Simulation summary

Q: What does TASK give for Cd3ZnSTe3 (P3m1)?
A: The mean electron effective mass is 0.18 m_e.

Q: What does GGA-PBEsol give for CsRbLiAlH<sub>6</sub> (P3m1)?
A: The mean electron effective mass is 0.44 m_e.

Task: estimate the LMBJ result for RbHgF (P4/nmm).
Answer: mean electron effective mass 0.25 m_e

Task: estimate the HSE result for BiAlTe<sub>3</sub> (P2<sub>1</sub>/m).
Answer: mean electron effective mass 0.23 m_e

Task: estimate the SOGGA11 result for Ba<sub>2</sub>SrLa<sub>3</sub>N<sub>3</sub>O<sub>3</sub> (Cm).
Answer: mean electron effective mass 0.79 m_e

Q: What does GGA-PBEsol give for Li<sub>3</sub>Ba<sub>2</sub>SrP<sub>3</sub> (R32)?
A: The mean electron effective mass is 0.17 m_e.

Q: What does LDA give for calcium disulphide (I4/mcm)?
A: The mean electron effective mass is 0.58 m_e.

Q: What does GGA-PBEsol give for Mg<sub>2</sub>AgInTe<sub>4</sub> (I-42m)?
A: The mean electron effective mass is 0.11 m_e.

Task: estimate the TASK result for RbKLaYO<sub>4</sub> (P2/m) (remark: doubtful).
Answer: mean electron effective mass 0.73 m_e

Q: What does MS0 give for FrYSe<sub>2</sub> (R-3m)?
A: The mean electron effective mass is 0.48 m_e.

Q: What does LDA give for NaInTe<sub>2</sub> (C2)?
A: The mean electron effective mass is 0.09 m_e.

Task: estimate the r²SCAN result for TlHBr (Immm).
Answer: mean electron effective mass 0.67 m_e

Q: What does r²SCAN+D3(BJ)-ATM give for MgZrTiO<sub>5</sub> (Cmc2<sub>1</sub>)?
A: The mean electron effective mass is 2.47 m_e.

Q: What does r²SCAN give for MgCd<sub>4</sub>S<sub>5</sub> (I-4m2)?
A: The mean electron effective mass is 0.19 m_e.

Task: estimate the optPBE-vdW result for Si2Sb2Te3Se3 (P1).
Answer: mean electron effective mass 0.14 m_e

Q: What does HSE06+D3(BJ) give for VIn<sub>3</sub>O<sub>4</sub>Cl<sub>4</sub> (Fmm2) (remark: doubtful)?
A: The mean electron effective mass is 3.17 m_e.

Q: What does LDA give for Rb<sub>2</sub>SiH<sub>6</sub> (Fm-3m)?
A: The mean electron effective mass is 0.42 m_e.

Task: estimate the rev-vdW-DF2 result for Cs<sub>2</sub>TaSCl<sub>5</sub> (I4mm) (remark: doubtful).
Answer: mean electron effective mass 1.67 m_e

Task: estimate the GGA-PBEsol result for Zn<sub>5</sub>Se<sub>2</sub>S<sub>2</sub>Te (Imm2).
Answer: mean electron effective mass 0.12 m_e

Task: estimate the rev-vdW-DF2 result for Zn<sub>5</sub>STe<sub>4</sub> (R3m).
Answer: mean electron effective mass 0.09 m_e

Q: What does r²SCAN give for Na2SnGeCl6 (R3)?
A: The mean electron effective mass is 1.12 m_e.

Task: estimate the r²SCAN+rVV10 result for ZrPt<sub>2</sub>SSe<sub>5</sub> (Cm).
Answer: mean electron effective mass 0.63 m_e

Q: What does GGA-PBEsol give for CaPbTe<sub>2</sub> (R-3m)?
A: The mean electron effective mass is 0.18 m_e.

Task: estimate the r²SCAN result for HfPb2GeO8 (Cmm2).
Answer: mean electron effective mass 0.22 m_e